Computed values

[r2SCAN+rVV10] otherwise hydrogen-terminated Ge(110) surface, reaction H2S(g) → SH* + H* (dissociative adsorption) at two bonded surface atoms (bare Ge and bare Ge), 1.36 nm² simulation cell: d(S–Ge) at the TS (bond formed) = 2.41 Å, d(H–Ge) at the TS (bond formed) = 1.90 Å, R(S-H) in the transition-state geometry, bond broken = 1.65 Å, lower bound on the imaginary frequency of the transition state = 817 1/cm